Simulation summary

Crystal	Symmetry	System	Theory	Result
ordered Pd4Se0.5S0.5	P-4, no. 81	-0.8% [100] uniaxial strain	DFT (r2SCAN)	density of states within about 0.2 eV of the Fermi level 0.479 states/eV per atom; energy relative to the unstrained cell 0.385 meV/atom; uniaxial stress, positive in tension -1.003 GPa
OsO2F4	P61	+0.5% biaxial strain in the (0001) plane	HSE06+D3(BJ)	volume 14.5 Å³ per atom